Computed values

Ag3Al5S9 (C2, monoclinic) by DD-r²SCANH with spin-orbit coupling => calculated band gap 3.57 eV
monoclinic LaTaO4 by r2SCAN meta-GGA => calculated band gap 3.98 eV
otavite (CdCO3) (R-3c), start: HSE06 by GW (G0W0@HSE06) => calculated band gap 6.21 eV
beta-SnSe (Cmcm) by HSE06 hybrid DFT => calculated band gap 0.48 eV; vs observed: SnSe (phase not stated): band gap = 0.9 eV (indirect, bulk)
Ba4O(O2)3 (C2/m, monoclinic) by HSE06 hybrid DFT => calculated band gap 3.93 eV
antiperovskite Ni3ZnC by HSE06 hybrid DFT => calculated band gap 0.00 eV
Mn2GeSi (P2_1, monoclinic) by r2SCAN meta-GGA => calculated band gap 0.00 eV
BaTiN2 (Pbca) by DD-r²SCANH with spin-orbit coupling => calculated band gap 2.97 eV
Fe4CoP4 (Cm) by r2SCAN meta-GGA => calculated band gap 0.00 eV
Li7NbO6 (R3, rhombohedral) by HSE06 hybrid DFT => calculated band gap 5.36 eV
Na4CuCl5 (C2/m, monoclinic) by r²SCANh => calculated band gap 4.34 eV
Al8Si3C9 (R-3, rhombohedral) by r2SCAN meta-GGA => calculated band gap 1.47 eV
BiTi2Ta(PO4)6 (R3, rhombohedral) by r²SCANh => calculated band gap 3.01 eV
Tl2Ca2Te3 (R-3m, rhombohedral) by r2SCAN meta-GGA => calculated band gap 1.37 eV
NaBeN (P4/nmm, tetragonal) by r2SCAN meta-GGA => calculated band gap 2.38 eV
LuYBi2 (R-3m, rhombohedral) by r2SCAN meta-GGA => calculated band gap 0.00 eV